Computed values

We ran optB88-vdW on Y3RhIn2Al3 (10-10) in P-62m (12.3 Å film) and found that its WF is 3.68 eV.
When Pb5CdS6 in C2/m is calculated with DFT-r2SCAN, the mean atomic volume is 25.6 Å^3/atom.
When Mn2Fe2Co in Cm is calculated with DFT-PBEsol, the average DOS within approximately ±0.4 eV of the Fermi level is 1.496 states/eV per atom, the spin polarization around the Fermi energy is 3.03 % and the max. atomic spin moment ms is 1.662 μB.
We ran r²SCAN+rVV10 on the neutral lead vacancy (VPb) in CsPbI3 in Cmcm (30-atom cell, from the pure elements) (remark: doubtful: it includes the strain energy of another functional's geometry) and found that its defect formation enthalpy ΔHf is 3.90 eV.
When a copper substitutional on lead (CuPb) in beta-PbO2 (1 in 8) is calculated with r²SCAN+rVV10, the substitution energy is 3.56 eV.
We ran DFT-HSE06 on CaPS3 in P21/c and found that its calculated maximum gap around the Fermi energy is 4.295 eV and its calculated electronic gap between occupied and empty levels is 4.295 eV.
When a tin substitutional on platinum (SnPt) (11-fold site) in Pt2Si in P31m (1 in 18) is calculated with DFT-PBEsol, the average DOS within approximately ±0.4 eV of the Fermi level is 0.247 states/eV per atom.
We ran PET-OMat-S (machine-learned potential) on an antimony substitutional on cobalt (SbCo) in Co2B in I4/mcm (1 in 16) and found that its substitution energy is 2.55 eV.
When TiNbAu in P4/nmm is calculated with DFT-r2SCAN, the formation enthalpy is -0.32 eV/atom.
When HfZrGe2O8 in Imm2 is calculated with M08-HX, the calculated band gap is 7.65 eV.
When the neutral lanthanum vacancy (VLa) in La2FeAlO6 in I4/m (40-atom cell, from the pure elements) is calculated with DFT-r2SCAN (remark: not the ground state), the defect formation enthalpy ΔHf is 10.69 eV.
We ran PET-OMat-S+D3(BJ) (machine-learned potential) on In2Ga3P2Sb3 in Cm and found that its Hill shear modulus is 28.55 GPa, its VRH-averaged elastic modulus E is 72.92 GPa, its isotropic Poisson ratio (VRH) is 0.277, its Vickers hardness (empirical model) is 4.311 GPa, its vL (polycrystal) is 4.182 km s⁻¹ and its S-wave velocity of the polycrystalline material is 2.322 km s⁻¹.
We ran BEEF-vdW on CaLaIrCu (110) in Amm2 (8.6 Å film) and found that its average DOS within approximately ±0.2 eV of the Fermi level is 0.552 states/eV per atom.
We ran DFT-PBEsol on a neutral nitrogen self-interstitial (N_i) in Ta3Nb2N5 in P-6m2 (40-atom cell) and found that its average DOS within approximately ±0.4 eV of the Fermi level is 0.135 states/eV per atom.
When neutral carbon at an interstitial site (C_i) in Ni6In2BiSb in P-6m2 (30-atom cell) is calculated with DFT-r2SCAN, the displacement d_max of the most displaced host atom is 1.970 Å.
We ran HISS+SOC on Zr3Au in P4/mmm and found that its average DOS within approximately ±0.2 eV of the Fermi level is 0.578 states/eV per atom.
When PtCo2Rh3Al6 in Cmmm is calculated with GAM (remark: doubtful: it includes the strain energy of another functional's geometry), the enthalpy of mixing ΔH_mix from the Cmmm end members PtCo5Al6 and PtRh5Al6 is 4.934 meV per atom.
When InGaAl3As5 in Cm is calculated with DFT-PBEsol (remark: without LO-TO splitting), the top zone-centre optical mode is 359 1/cm.
We ran DFT-r2SCAN on a calcium substitutional on strontium (CaSr) in SrZnSb2 in P4/nmm (1 in 8) (remark: doubtful) and found that its average DOS within approximately ±0.4 eV of the Fermi level is 0.136 states/eV per atom.
When a (11-20) film of Hf3TiP4 (about 7 Å thick, with Sb for the outermost P) is calculated with HSEsol, the calculated band gap is 0.00 eV.
When a scandium substitutional on tungsten (ScW) in WMoS2Se2 in Pmn21 (1 in 4) is calculated with r²SCAN+rVV10, the substitution energy is -0.26 eV.
We ran DFT-HSE06 on Rb5AgO2S in P4/mmm (remark: doubtful: it includes the strain energy of another functional's geometry) and found that its formation enthalpy is -0.95 eV/atom.
When Nb2CN in P63/mmc is calculated with SCAN+rVV10, the average DOS within approximately ±0.4 eV of the Fermi level is 0.373 states/eV per atom.
When V4SiSb2 in I4/mcm is calculated with DFT-r2SCAN, the mean atomic volume is 16.1 Å^3/atom.
When a lead substitutional on gold (PbAu) in fischesserite (Ag3AuSe2) (1 in 4) is calculated with mBEEF (remark: doubtful: it includes the strain energy of another functional's geometry), the substitution energy is 0.96 eV.
When CaMgIn (100) in P4/nmm (4.4 Å film) is calculated with MACE-MPA-0 (machine-learned potential), the γ_surf is 0.66 J/m².
When InAl2P2As in P63mc is calculated with DFT-r2SCAN, the reciprocal of the direction-averaged inverse hole effective mass is 0.287 m₀.
We ran HSE06+D3 on the neutral hydrogen vacancy (VH) in HgC4N2H4Br2 in C2/m (26-atom cell) and found that its average outward movement of the atoms coordinating the defect site is 0.017 Å and its displacement d_max of the most displaced host atom is 0.105 Å.
We ran MS-B86bl on Ti2VSi2 in P4/mbm and found that its average DOS within approximately ±0.4 eV of the Fermi level is 0.591 states/eV per atom.
When the neutral oxygen vacancy (Vac_O) (site 1 of 2) in Nb2VO6 in P42/mnm (36-atom cell) is calculated with DFT-r2SCAN (remark: not the ground state), the average DOS within approximately ±0.4 eV of the Fermi level is 0.304 states/eV per atom, the spin polarization around the Fermi energy is 60.03 %, the total magnetization of the cell is 12 μB and the max. atomic spin moment ms is 2.027 μB.
When a niobium substitutional on tellurium (NbTe) (6-fold site) in β-As2Te3 in R-3m (1 in 21) is calculated with rev-vdW-DF2 (remark: doubtful), the substitution energy is 1.12 eV.
We ran rVV10 on a neutral H interstitial in WSTe in P-6m2 (24-atom cell) (remark: doubtful: the moment doesn't fit the electron count, so bands are partly filled on this k-mesh) and found that its calculated maximum gap around the Fermi energy is 0.312 eV and its calculated electronic gap between occupied and empty levels is 0.000 eV.